{"formula": "Sc2PAs", "sg": "P63/mmc", "xc": "SCAN", "average DOS within approximately ±0.2 eV of the Fermi level [states/eV per atom]": 0.135}
{"formula": "TiV₂CrC₄", "sg": "R3m, no. 160", "case": "-0.75% equibiaxial strain in (0001)", "xc": "DFT (PBEsol)", "mean atomic volume [Å^3/atom]": 8.8}